PBE+U run on monoclinic RuCo₅O₈ in No. 8 finished: net magnetic moment = 0.06 μB per atom
PW91 run on orthorhombic Co₂PtNi in No. 65 finished: net magnetic moment = 1.11 μB per atom
LAK run on tetragonal BaRuO₂Se in No. 123, at p = 15 GPa (remark: doubtful) finished: net magnetic moment = 0.49 μB per atom
PBE run on tetragonal K₂ReF₄Cl₂ in No. 123, at p = 3 GPa finished: net magnetic moment = 0.31 μB per atom
LAK run on hexagonal manganese selenide in No. 194 finished: net magnetic moment = 0.00 μB per atom
PBEsol run on rhombohedral NaGdSSe in No. 160, ε_biax = +1.5% in the (0001) plane finished: net magnetic moment = 1.75 μB per atom
WC run on trigonal ScLuTi₂O₆ in No. 164 finished: net magnetic moment = 0.06 μB per atom
PBE+D3(BJ) run on trigonal MgCuZn₄O₆ in No. 156 finished: net magnetic moment = 0.04 μB per atom
PBE+D3(BJ) run on YVSe2Te2 in P-6m2 finished: net magnetic moment = 0.00 μB per atom
LAK run on orthorhombic NbMnP in No. 62 finished: net magnetic moment = 0.81 μB per atom
LDA run on cubic ordered EuHg₀.₅Cd₀.₅ in No. 225, same cell size and shape as Eu₂HgIn finished: net magnetic moment = 3.62 μB per atom
PBE+U run on SrCoMn2O6 in C2/m finished: net magnetic moment = 0.70 μB per atom
WC run on trigonal VMoSSeTe₂ in No. 156, at p = 0.5 GPa finished: net magnetic moment = 0.12 μB per atom
PBE run on tetragonal CaMnBi₂ in No. 129, ε_biax = -1% in the (110) plane finished: net magnetic moment = 0.00 μB per atom
revTPSS run on tetragonal La₂FeAlO₆ in No. 123, at p = 12 GPa finished: net magnetic moment = 0.22 μB per atom
PBE run on L12 Pd₃Fe finished: net magnetic moment = 1.07 μB per atom [experiment: saturation moment per atom 1 μB (Cu3Au type, approximate value)]